{"formula": "amorphous ternary oxide containing gallium and zinc in a mole ratio of 2 to 1", "case": "O atom (bonded to 2 Ga and 1 Zn; 3.33 Å from the defect) at interstitial H (charge -1; as H on metal; nearest metals Ga at 1.6 Å, Ga at 2.5 Å, Zn at 2.6 Å, Ga at 2.9 Å and Ga at 3.1 Å)", "xc": "LAK on r2SCAN geometries", "remark": "such values missed their lab check; a learned potential made the glass; usually not the lowest form at this charge", "¹⁷O NMR quadrupolar coupling parameter C_Q [MHz]": 5.44}
{"formula": "amorphous ternary oxide containing indium and zinc in a mole ratio of 2 to 1", "case": "O atom (bonded to 2 In and 2 Zn at 1.97 to 2.23 Å), quenched structure 6, no defects", "xc": "r2SCAN with semicore states", "remark": "such values missed their lab check; a learned potential made the glass", "¹⁷O NMR quadrupolar coupling parameter C_Q [MHz]": 1.88}
{"formula": "amorphous ternary oxide containing indium and zinc in a mole ratio of 1 to 5", "case": "O atom (bonded to 4 Zn; 2.77 Å from the defect) at an O vacancy (charge 0; the missing O was bonded to 4 Zn; nearest metals Zn at 1.7 Å, Zn at 1.8 Å, Zn at 1.9 Å, Zn at 2.1 Å and Zn at 3.2 Å)", "xc": "LAK on r2SCAN geometries", "remark": "such values missed their lab check; a learned potential made the glass; it may ionize in a larger cell", "¹⁷O NMR quadrupolar coupling parameter C_Q [MHz]": -2.02}
{"formula": "amorphous In-Ga-Zn oxide (In:Ga:Zn = 1:4:1)", "case": "O atom (bonded to 1 In and 2 Ga; 3.22 Å from the defect) at interstitial H (charge -1; as H on metal; nearest metals Ga at 1.7 Å, Ga at 1.8 Å, Ga at 2.6 Å, Zn at 2.7 Å and In at 3.1 Å)", "xc": "LAK on r2SCAN geometries", "remark": "such values missed their lab check; a learned potential made the glass; usually not the lowest form at this charge", "¹⁷O NMR quadrupolar coupling parameter C_Q [MHz]": 5.36}
{"formula": "amorphous ternary oxide containing indium and gallium in a mole ratio of 1 to 1", "case": "O atom (bonded to 2 In and 1 Ga; 3.88 Å from the defect) at an O vacancy holding two H (charge +2; as one H on metal and a hydroxyl; the missing O was bonded to 2 In and 2 Ga; nearest metals Ga at 2.0 Å, In at 2.3 Å, Ga at 2.3 Å, In at 3.0 Å and In at 3.3 Å)", "xc": "r²SCAN", "remark": "such values missed their lab check; a learned potential made the glass", "¹⁷O NMR quadrupolar coupling parameter C_Q [MHz]": 4.66, "electric field gradient asymmetry parameter": 0.56}
{"formula": "amorphous In-Ga oxide (In:Ga = 1:2)", "case": "O atom (bonded to 1 In and 3 Ga; to 1 In and 2 Ga without the defect; 2.75 Å from the defect) at an O vacancy holding one H (charge -1; as H on metal; the missing O was bonded to 3 In and 1 Ga; nearest metals Ga at 1.8 Å, In at 2.2 Å, In at 2.4 Å, In at 2.7 Å and Ga at 2.8 Å)", "xc": "r²SCAN", "remark": "such values missed their lab check; a learned potential made the glass; metals trap two of the electrons, and in HSE06 such forms are almost never as stable as charge +1; includes a lasting rearrangement of the glass", "¹⁷O NMR quadrupolar coupling parameter C_Q [MHz]": 2.57, "electric field gradient asymmetry parameter": 0.29}
{"formula": "amorphous phase of In-Ga-Zn-O with 3:2:1 cation stoichiometry", "case": "O atom (bonded to 2 In and 1 Ga; 3.46 Å from the defect) at interstitial H (charge -1; as a hydroxyl; nearest metals Ga at 2.4 Å, Ga at 2.5 Å, Zn at 2.5 Å, In at 2.7 Å and In at 2.7 Å)", "xc": "r²SCAN", "remark": "such values missed their lab check; a learned potential made the glass; it may ionize in a larger cell; metals trap two of the electrons, and in HSE06 such forms are almost never as stable as charge +1", "¹⁷O NMR quadrupolar coupling parameter C_Q [MHz]": 4.39, "electric field gradient asymmetry parameter": 0.43}
{"formula": "In2O3 (amorphous)", "case": "O atom (bonded to 4 In; 3.20 Å from the defect) at an O vacancy holding two H (charge +2; as one H on metal and a hydroxyl; the missing O was bonded to 4 In; nearest metals In at 2.1 Å, In at 2.1 Å, In at 2.4 Å, In at 2.6 Å and In at 3.5 Å)", "xc": "r²SCAN", "remark": "such values missed their lab check; a learned potential made the glass", "¹⁷O NMR quadrupolar coupling parameter C_Q [MHz]": -2.46, "electric field gradient asymmetry parameter": 0.68}
{"formula": "low-density non-crystalline InGaZnO4 (mass density 4.75 g/cm³)", "case": "O atom (bonded to 2 In and 1 Ga; 3.16 Å from the defect) at interstitial H (charge -1; as a hydroxyl; nearest metals Zn at 2.6 Å, Zn at 2.7 Å, In at 3.0 Å, Ga at 3.5 Å and In at 3.8 Å)", "xc": "HSE06 on r2SCAN geometries", "remark": "such values missed their lab check; a learned potential made the glass; the structure isn't a minimum in HSE06; metals trap two of the electrons, and in HSE06 such forms are almost never as stable as charge +1; includes a lasting rearrangement of the glass", "¹⁷O NMR quadrupolar coupling parameter C_Q [MHz]": 5.17}
{"formula": "amorphous phase of In-Ga-Zn-O with 10:1:1 cation stoichiometry", "case": "O atom (bonded to 4 In; 3.68 Å from the defect) at an O vacancy (charge 0; the missing O was bonded to 4 In; nearest metals In at 1.8 Å, In at 2.0 Å, In at 2.4 Å, In at 2.7 Å and In at 3.9 Å)", "xc": "HSE06 on r2SCAN geometries", "remark": "such values missed their lab check; a learned potential made the glass", "¹⁷O NMR quadrupolar coupling parameter C_Q [MHz]": 1.57}
{"formula": "amorphous phase of In-Ga-Zn-O with 2:1:1 cation stoichiometry", "case": "O atom (bonded to 3 In; 3.89 Å from the defect) at an O vacancy with one H 3.1 Å away (charge -1; as H on metal; the missing O was bonded to 1 Ga and 2 Zn; the metals nearest to the vacant site are Zn at 1.6 Å, Ga at 1.6 Å, Zn at 2.2 Å, Zn at 2.6 Å and In at 3.3 Å)", "xc": "r²SCAN", "remark": "such values missed their lab check; a learned potential made the glass; the structure isn't a minimum in HSE06; it may ionize in a larger cell; metals trap two of the electrons, and in HSE06 such forms are almost never as stable as charge +1", "¹⁷O NMR quadrupolar coupling parameter C_Q [MHz]": 5.41, "electric field gradient asymmetry parameter": 0.45}
{"formula": "amorphous ternary oxide containing indium and gallium in a mole ratio of 3 to 1", "case": "O atom (bonded to 2 In and 1 Ga; to 3 In and 1 Ga without the defect; 3.21 Å from the defect) at an O vacancy (charge +2; the missing O was bonded to 4 In; nearest metals In at 2.2 Å, In at 2.4 Å, In at 2.7 Å, In at 2.7 Å and In at 3.3 Å)", "xc": "LAK on r2SCAN geometries", "remark": "such values missed their lab check; a learned potential made the glass; includes a lasting rearrangement of the glass", "¹⁷O NMR quadrupolar coupling parameter C_Q [MHz]": -4.07}
{"formula": "amorphous ternary oxide containing indium and gallium in a mole ratio of 1 to 5", "case": "O atom (neighbours Ga at 1.83 Å (which has 4 O), Ga at 1.86 Å (4 O), In at 2.27 Å (5 O); 3.31 Å from the defect) at an O vacancy (charge 0; the missing O was bonded to 3 Ga; nearest metals Ga at 1.7 Å, Ga at 2.2 Å, Ga at 2.2 Å, Ga at 3.4 Å and Ga at 3.5 Å)", "xc": "LAK on r2SCAN geometries", "remark": "such values missed their lab check; a learned potential made the glass; includes a lasting rearrangement of the glass", "¹⁷O NMR quadrupolar coupling parameter C_Q [MHz]": 5.16, "electric field gradient asymmetry parameter": 0.17}
{"formula": "amorphous ternary oxide containing indium and gallium in a mole ratio of 2 to 1", "case": "O atom (bonded to 3 In; 3.07 Å from the defect) at an O vacancy holding one H (charge -1; as H on metal; the missing O was bonded to 2 In and 1 Ga; nearest metals In at 1.6 Å, Ga at 1.8 Å, In at 2.2 Å, In at 3.5 Å and In at 3.5 Å)", "xc": "r²SCAN", "remark": "such values missed their lab check; a learned potential made the glass; it may ionize in a larger cell; metals trap two of the electrons, and in HSE06 such forms are almost never as stable as charge +1", "¹⁷O NMR quadrupolar coupling parameter C_Q [MHz]": 2.76, "electric field gradient asymmetry parameter": 0.21}
{"formula": "Ga2O3 (amorphous)", "case": "O atom (bonded to 3 Ga at 1.84 to 1.93 Å) (the lower in coupling of 2 such), quenched structure 7, no defects", "xc": "LAK on r2SCAN geometries", "remark": "such values missed their lab check; a learned potential made the glass", "¹⁷O NMR quadrupolar coupling parameter C_Q [MHz]": 5.07}
{"formula": "amorphous phase of In-Ga-Zn-O with 3:1:1 cation stoichiometry", "case": "O atom (bonded to 1 In and 2 Zn; 3.44 Å from the defect) at interstitial H (charge -1; as a hydroxyl; nearest metals Ga at 2.6 Å, Ga at 2.7 Å, In at 2.7 Å, In at 2.8 Å and In at 3.2 Å)", "xc": "HSE06 on r2SCAN geometries", "remark": "such values missed their lab check; a learned potential made the glass; metals trap two of the electrons, and in HSE06 such forms are almost never as stable as charge +1", "¹⁷O NMR quadrupolar coupling parameter C_Q [MHz]": 5.23}